Simulation summary

Calculations on the (11-20) surface of CdHgO2 (R-3m) (5.2 Å film) with HSE06 hybrid DFT yield a calculated band-gap energy of 2.41 eV. Calculations on a W-on-Mo substitution (WMo) in cubic FeMoO4 (iron(II) molybdate) (F-43m) (1 in 4) with SOGGA yield a density of states within about 0.4 eV of the Fermi energy of 0.386 states/eV per atom, a spin polarisation near the Fermi level of -100 %, a total spin magnetic moment of the cell of 16 Bohr magnetons and a maximum atom-resolved spin moment of 3.504 Bohr magnetons. With MS0, we obtain for an Au-on-Ag substitution (AuAg) (site 2 of 3) in hexagonal Pt-Ag compound PtAg5 (P-6m2) (1 in 20) (remark: doubtful) a density of states within about 0.4 eV of the Fermi energy of 0.352 states/eV per atom. Calculations on a (110)-oriented surface of tetragonal Sr-Mg compound SrMg4 (I4/m) (20.3 Å film) with r2SCAN+SOC (remark: doubtful: it includes the strain energy of another functional's geometry) yield a γ_surf of 0.69 J/m².